Calculated properties

Compound; Case; Functional; Remark; Result
N on O's site in amorphous InGaZnO4 of low density (4.75 g/cm³); at an O site originally bonded to Ga at 1.84 Å, In at 2.04 Å, In at 2.11 Å; DD-PBE0; "a learned potential made the glass; not checked against measurements, and a related check on crystals missed; a single hole may be bound too weakly; one site in one model"; "donor ionization energy (+1/0) 1.01 eV; (+1/0) CTL above the VBM 3.07 eV"
an O vacancy in amorphous Ga-Zn oxide (Ga:Zn = 1:1); mean over sites; HISS; "a learned potential made the glass; not checked against measurements"; (+2/0) CTL below the CBM 0.66 eV